[r²SCAN+rVV10] Zr2Al2O7 (amorphous), one Kr atom, at one cell's lowest site, centred 1.76 Å from the nearest atom of the undisturbed glass, closest contact Kr to O 2.67 Å, at rest (remark: a learned potential made the glass; bonds of the glass change): largest harmonic wavenumber of the guest species with the host immobilized = 190 cm⁻¹, harmonic wavenumber ν̃ of the 2nd highest guest mode in a rigid glass matrix = 150 cm⁻¹, harmonic wavenumber ν̃ of the 3rd highest guest mode in a rigid glass matrix = 140 cm⁻¹
[r²SCAN+rVV10] GeS2 (amorphous), one triplet O2 molecule, at one cell's bottleneck, centred 2.42 Å from the nearest atom of the undisturbed glass, closest contact O to S 2.94 Å, at the transition state (remark: a learned potential made the glass; the search can miss sites where the gas takes an electron or reacts; the top is approximate, as no saddle converged): largest harmonic wavenumber of the guest species with the host immobilized = 1600 cm⁻¹, harmonic wavenumber ν̃ of the 2nd highest guest mode in a rigid glass matrix = 190 cm⁻¹, harmonic wavenumber ν̃ of the 3rd highest guest mode in a rigid glass matrix = 160 cm⁻¹, harmonic vibrational frequency of the guest's 4th highest mode with the glass atoms frozen = 100 cm⁻¹, harmonic vibrational frequency of the guest's 5th highest mode with the glass atoms frozen = 70 cm⁻¹
[r²SCAN+rVV10] amorphous As2Se3, one CO molecule, at one cell's lowest site, centred 2.7 Å from the nearest atom of the undisturbed glass, closest contact C to As 2.76 Å, at rest (remark: a learned potential made the glass): largest harmonic wavenumber of the guest species with the host immobilized = 2100 cm⁻¹, harmonic wavenumber ν̃ of the 2nd highest guest mode in a rigid glass matrix = 190 cm⁻¹, harmonic wavenumber ν̃ of the 3rd highest guest mode in a rigid glass matrix = 160 cm⁻¹, harmonic vibrational frequency of the guest's 4th highest mode with the glass atoms frozen = 140 cm⁻¹, harmonic vibrational frequency of the guest's 5th highest mode with the glass atoms frozen = 100 cm⁻¹, harmonic vibrational frequency of the guest's 6th highest mode with the glass atoms frozen = 90 cm⁻¹
[r²SCAN+rVV10] amorphous SiOCN with 11% H (modelled as Si40O40N18C10H14), one triplet O2 molecule, at one cell's bottleneck, in a ring of 12 Si, 5 C, 4 N and 3 O atoms, centred 1.34 Å from the nearest atom of the undisturbed glass, closest contact O to H 2.14 Å, at the transition state (remark: the glass is a bond-switching model; the search can miss sites where the gas takes an electron or reacts; the barrier is only a lower bound for its path): largest harmonic wavenumber of the guest species with the host immobilized = 1610 cm⁻¹, harmonic wavenumber ν̃ of the 2nd highest guest mode in a rigid glass matrix = 230 cm⁻¹, harmonic wavenumber ν̃ of the 3rd highest guest mode in a rigid glass matrix = 190 cm⁻¹, harmonic vibrational frequency of the guest's 4th highest mode with the glass atoms frozen = 150 cm⁻¹, harmonic vibrational frequency of the guest's 5th highest mode with the glass atoms frozen = 140 cm⁻¹
[r²SCAN+rVV10] bond-switching model of amorphous SiO2 at normal density, one HCl molecule, at one cell's lowest site, centred 3.1 Å from the nearest atom of the undisturbed glass, closest contact H to O 1.89 Å, at rest (remark: the glass is a bond-switching model): largest harmonic wavenumber of the guest species with the host immobilized = 2710 cm⁻¹, harmonic wavenumber ν̃ of the 2nd highest guest mode in a rigid glass matrix = 480 cm⁻¹, harmonic wavenumber ν̃ of the 3rd highest guest mode in a rigid glass matrix = 330 cm⁻¹, harmonic vibrational frequency of the guest's 4th highest mode with the glass atoms frozen = 130 cm⁻¹, harmonic vibrational frequency of the guest's 5th highest mode with the glass atoms frozen = 100 cm⁻¹, harmonic vibrational frequency of the guest's 6th highest mode with the glass atoms frozen = 60 cm⁻¹